crystal, space group, system, method, mean shift of ²⁵Mg [ppm]
orthorhombic MgGeN2, "Pna21, no. 33", element: Mg, "an NMR calculation (GIPAW in PBEsol, calibrated on measured shifts)", 67.7